[B2GP-PLYP-D3(BJ)//ωB97X-D3(BJ)] Cl⁻ + GaH2⁺ ion-pair channel of gas-phase GaH2Cl under electron impact (remark: not checked against measurements): thermodynamic energy threshold E_thr at 0 K = 7.99 eV
[ωB97M-V//ωB97X-D3(BJ)] gas-phase dissociative ionization e⁻ + GaMeI2 → GaI2⁺ + CH3 + 2 e⁻ (remark: not checked against measurements): thermodynamic energy threshold E_thr at 0 K = 10.40 eV
[ωB97M-V//ωB97X-D3(BJ)] gas-phase ion-pair formation e⁻ + InMe3(CO) → InMe2(CO)⁺ + CH3⁻ + e⁻ (remark: not checked against measurements): thermodynamic energy threshold E_thr at 0 K = 8.31 eV
[PBE0-D3(BJ)//ωB97X-D3(BJ)] the gas-phase ion-pair formation e⁻ + GaCl(OH) → Ga(OH)⁺ + Cl⁻ + e⁻ (remark: not checked against measurements): thermodynamic energy threshold E_thr at 0 K = 8.20 eV
[r2SCAN-D4//ωB97X-D3(BJ)] gas-phase dissociative electron attachment e⁻ + Nb(NtBu)F3 → NbF3 + NtBu⁻ (remark: not checked against measurements; a ground state's spin is unsure): thermodynamic energy threshold E_thr at 0 K = 5.33 eV
[r2SCAN-D4//ωB97X-D3(BJ)] dissociative attachment (e + AsH → As⁻ + H, gas phase) (remark: not checked against measurements): thermodynamic energy threshold E_thr at 0 K = 1.98 eV
[PBE0-D3(BJ)//ωB97X-D3(BJ)] ionizing electron–MoBr2(CO) collision in the gas phase that yields the MoBr2 cation, a neutral CO fragment and 2 free electrons (remark: not checked against measurements): thermodynamic energy threshold E_thr at 0 K = 9.68 eV
[r2SCAN-D4//ωB97X-D3(BJ)] gas-phase dissociative ionization e⁻ + HfH(NMe2)3 → Hf(NMe2)3⁺ + H + 2 e⁻ (remark: not checked against measurements): thermodynamic energy threshold E_thr at 0 K = 8.68 eV
[PBE0-D3(BJ)//ωB97X-D3(BJ)] the gas-phase dissociative electron attachment e⁻ + GeH3(SiMe3) → GeH2(SiMe3)⁻ + H (remark: not checked against measurements): thermodynamic energy threshold E_thr at 0 K = 1.69 eV
[B2GP-PLYP-D3(BJ)//ωB97X-D3(BJ)] gas-phase dissociative ionization e⁻ + GeF4(NHMe2) → GeF3(NHMe2) + F⁺ + 2 e⁻ (remark: not checked against measurements): thermodynamic energy threshold E_thr at 0 K = 22.71 eV
[CCSD(T)//ωB97X-D3(BJ)] gas-phase ion-pair formation e⁻ + CH3C≡CH → CH2C≡CH⁺ + H⁻ + e⁻, parent molecule: propyne (remark: not checked against measurements): thermodynamic energy threshold E_thr at 0 K = 11.83 eV
[B2GP-PLYP-D3(BJ)//ωB97X-D3(BJ)] gas-phase dissociative ionization e⁻ + AgMe → Ag⁺ + CH3 + 2 e⁻ (remark: not checked against measurements): thermodynamic energy threshold E_thr at 0 K = 9.34 eV
[PBE0-D3(BJ)//ωB97X-D3(BJ)] the gas-phase dissociative electron attachment e⁻ + RhHCl2 → RhCl2⁻ + H (remark: not checked against measurements; a ground state's spin is unsure): thermodynamic energy threshold E_thr at 0 K = -0.91 eV
[B2GP-PLYP-D3(BJ)//ωB97X-D3(BJ)] gas-phase dissociative electron attachment e⁻ + Si(CH2SiMe3)(OMe)3 → Si(CH2SiMe3)(OMe)2 + OCH3⁻ (remark: not checked against measurements): thermodynamic energy threshold E_thr at 0 K = 3.72 eV
[PBE0-D3(BJ)//ωB97X-D3(BJ)] dissociative attachment (e + GaH → Ga⁻ + H, gas phase) (remark: not checked against measurements; an atom's spin-orbit lowering may be too small): thermodynamic energy threshold E_thr at 0 K = 2.35 eV
[B2GP-PLYP-D3(BJ)//ωB97X-D3(BJ)] gas-phase dissociative ionization e⁻ + Sb(vinyl)3 → Sb(vinyl)2⁺ + C2H3 + 2 e⁻ (remark: not checked against measurements): thermodynamic energy threshold E_thr at 0 K = 9.81 eV